Simulation summary

[r²SCAN] BaSr₂Mn₄Hg₂As₄ (No. 139): bulk modulus = 45 GPa
[G0W0 with spin-orbit coupling] Be₂GaAl₅Si₂N₁₀ (No. 4): computed band gap = 6.66 eV
[r2SCAN+rVV10] phosphenic fluoride (PO₂F) (No. 19): shear modulus = 21 GPa, Young's modulus = 49 GPa
[r2SCAN+rVV10] NiTi₂Te₅ (No. 12): net moment = 0.00 μB/atom
[r2SCAN+rVV10] ZrAs2O5 (P-1): net moment = 0.00 μB/atom
[r²SCAN] Fe2Co4GaSi (P4/mmm): energy of formation = -0.35 eV/atom
[r²SCAN] VRu2B (Fm-3m): net moment = 0.00 μB/atom
[r²SCAN] Fe₂AlSn (No. 191) (remark: the magnetic order is undecided): largest atomic moment = 2.41 μB, magnetisation = 0.37 T, size of the spin polarisation at Fermi level = 30 %, lead of parallel spins over the best other order = -18 meV per magnetic atom